Crystal & Theory & Surface-clearing potential [eV] & avg. surface stress [N/m] & Margin to a phase boundary [eV] & Segregation energy E$_{seg}$ [eV] \\
\hline
B in Si(001) at +3% strain under As at Δμ = −0.31 eV & DFT-r2SCAN & -0.896 & 2.00 & 0.52 & -0.156 \\